Calculated properties

We ran r2SCAN+rVV10 on t-phase ZrO2 (P42/nmc) with 6.25% Sc (cation-site basis) and 1.56% compensating O vacancies (O-site basis) (lattice-matched to the polar phase's (001) plane under -1% biaxial strain, own minimum-energy orientation, cation disorder from a single Zr30Sc2O63 SQS) and found that its mean Bader charge of Sc is 2.12 e, its mean Bader charge of Zr is 2.69 e and its mean Bader charge of O is -1.35 e. When Sc-doped monoclinic Hf0.5Zr0.5O2 (P21/c) with Sc on 6.25% of cation sites and charge-compensating vacancies on 1.56% of O sites (lattice-matched to the polar phase's (111) plane under -1% biaxial strain, own minimum-energy orientation, cation disorder from a single Hf15Zr15Sc2O63 SQS) is calculated with r2SCAN+rVV10 (remark: the monoclinic phase is strongly distorted), the mean Bader charge of Sc is 2.12 e, the mean Bader charge of Hf is 2.72 e, the mean Bader charge of Zr is 2.69 e and the mean Bader charge of O is -1.36 e. When monoclinic (P21/c) Hf0.5Zr0.5O2 with Sc on 6.25% of the cation sites, compensating vacancies on 1.56% of the O sites and uncompensated vacancies on 1.56% of the O sites (stress-free, one quasi-random Hf15Zr15Sc2O62 cell) is calculated with r2SCAN+rVV10, the mean Bader charge of Sc is 2.09 e, the mean Bader charge of Hf is 2.64 e, the mean Bader charge of Zr is 2.68 e and the mean Bader charge of O is -1.35 e. We ran r2SCAN+rVV10 on polar orthorhombic (Pca21) HfO2 with Sc on 6.25% of the cation sites and compensating vacancies on 1.56% of the O sites (clamped to the polar phase's (001) plane at -3% biaxial strain, in its own lowest orientation, one quasi-random Hf30Sc2O63 cell) and found that its mean Bader charge of Sc is 2.11 e, its mean Bader charge of Hf is 2.72 e and its mean Bader charge of O is -1.36 e. When polar orthorhombic ZrO2 (space group Pca2_1) with 3.12% of the cations replaced by Sc and 3.12% by Ta (cell and ions relaxed to zero stress, single Zr30ScTaO64 SQS cell) is calculated with r2SCAN+rVV10, the mean Bader charge of Sc is 2.14 e, the mean Bader charge of Zr is 2.69 e, the mean Bader charge of Ta is 3.04 e and the mean Bader charge of O is -1.34 e. We ran r2SCAN+rVV10 on polar orthorhombic (Pca21) HfO2 with Sc on 12.5% of the cation sites and compensating vacancies on 3.12% of the O sites ((001) film at +2% biaxial strain, one quasi-random Hf28Sc4O62 cell) and found that its mean Bader charge of Sc is 2.12 e, its mean Bader charge of Hf is 2.73 e and its mean Bader charge of O is -1.37 e. We ran r2SCAN+rVV10 on zinc blende Al0.67Sc0.33N with O on 12.5% of the anion sites and compensating vacancies on 4.17% of the cation sites (stress-free, one quasi-random Al30Sc16N42O6 cell) and found that its mean Bader charge of Sc is 1.89 e, its mean Bader charge of Al is 2.49 e, its mean Bader charge of N is -2.27 e and its mean Bader charge of O is -1.62 e. We ran r2SCAN+rVV10 on non-polar orthorhombic (Pbcn) HfO2 with Sc on 12.5% of the cation sites and F on 6.25% of the anion sites (stress-free, one quasi-random Hf28Sc4O60F4 cell) and found that its mean Bader charge of Sc is 2.15 e, its mean Bader charge of Hf is 2.74 e, its mean Bader charge of O is -1.37 e and its mean Bader charge of F is -0.82 e. We ran r2SCAN+rVV10 on wurtzite GaN with Sc on 33.3% of the cation sites, with the dopants confined to every second basal plane (stress-free, Ga32Sc16N48 cell) and found that its mean Bader charge of Sc is 1.88 e, its mean Bader charge of Ga is 1.64 e and its mean Bader charge of N is -1.72 e. We ran r2SCAN+rVV10 on polar orthorhombic (Pca21) ZrO2 with Sc on 3.12% of the cation sites and F on 1.56% of the anion sites (stress-free, one quasi-random Zr31ScO63F cell) and found that its mean Bader charge of Sc is 2.14 e, its mean Bader charge of Zr is 2.69 e, its mean Bader charge of O is -1.35 e and its mean Bader charge of F is -0.82 e. We ran r2SCAN+rVV10 on antipolar orthorhombic HfO2 (Pbca) with 3.12% of the cations replaced by Sc and 1.56% of the anions by F (cell and ions relaxed to zero stress, single Hf31ScO63F SQS cell) and found that its mean Bader charge of Sc is 2.14 e, its mean Bader charge of Hf is 2.73 e, its mean Bader charge of O is -1.36 e and its mean Bader charge of F is -0.82 e. We ran r2SCAN+rVV10 on monoclinic (P21/c) Hf0.5Zr0.5O2 with Sc on 3.12% of the cation sites and Ta on 3.12% of the cation sites (stress-free, one quasi-random Hf15Zr15ScTaO64 cell) and found that its mean Bader charge of Sc is 2.13 e, its mean Bader charge of Hf is 2.72 e, its mean Bader charge of Zr is 2.68 e, its mean Bader charge of Ta is 3.04 e and its mean Bader charge of O is -1.35 e. When zinc blende Ga0.75Sc0.25N with compensating cation and N vacancies on 4.17% and 4.17% of their respective sites (cell and ions relaxed to zero stress, single Ga34Sc12N46 SQS cell) is calculated with r2SCAN+rVV10, the mean Bader charge of Sc is 1.88 e, the mean Bader charge of Ga is 1.61 e and the mean Bader charge of N is -1.68 e. We ran r2SCAN+rVV10 on polar orthorhombic HfO2 (space group Pca2_1) with 6.25% of the cations replaced by Sc and 6.25% by Nb (cell and ions relaxed to zero stress, single Hf28Sc2Nb2O64 SQS cell) and found that its mean Bader charge of Sc is 2.13 e, its mean Bader charge of Hf is 2.73 e, its mean Bader charge of Nb is 2.88 e and its mean Bader charge of O is -1.35 e. When Sc-doped monoclinic Hf0.5Zr0.5O2 (P21/c) with Sc on 12.5% of cation sites and charge-compensating vacancies on 3.12% of O sites (cell and ions relaxed to zero stress, single Hf14Zr14Sc4O62 SQS cell) is calculated with r2SCAN+rVV10, the mean Bader charge of Sc is 2.11 e, the mean Bader charge of Hf is 2.71 e, the mean Bader charge of Zr is 2.68 e and the mean Bader charge of O is -1.35 e. When monoclinic (P21/c) HfO2 with Sc on 12.5% of the cation sites and Ta on 12.5% of the cation sites (stress-free, one quasi-random Hf24Sc4Ta4O64 cell) is calculated with r2SCAN+rVV10, the mean Bader charge of Sc is 2.12 e, the mean Bader charge of Hf is 2.72 e, the mean Bader charge of Ta is 3.04 e and the mean Bader charge of O is -1.34 e.